Within HSE, Nb11Mo (space group Cmmm) is found to have a cell volume per atom of 18 Å3/atom.

Within SevenNet-0+D3(BJ) (machine-learned potential), Rb4HfS4 (space group I-42m) is found to have an E_f of -1.4 eV atom⁻¹.

Fe4PtPd (space group F-43m) (spins parallel) was studied in HSE, where its largest local spin magnetic moment μ_spin equals 2.932 Bohr magnetons.

Pb2CdBeSe4 (space group P3m1) was studied in WC, where its hole eff. mass (directional harmonic avg.) equals 0.767 m_e.